Calculated properties

| Formula | Symmetry | Case | Theory | Electron work function [eV] | observed |
|---|---|---|---|---|---|
| alpha-TiPt(100) surface | - | 6.9 Å thick film | PBEsol | 4.2 | - |
| CsCl-type CoSi | Pm-3m | (110) surface, 11.7 Å film | PBEsol | 4.9 | CoSi (P213): work function = 4.87 eV (polycrystal) |
| orthorhombic NiGe | Pnma | (001) surface, 8.6 Å film | r2SCAN | 4.6 | - |
| Li2AuP(0001) surface | #194 | 11.7 Å thick film | PBE | 1.9 | - |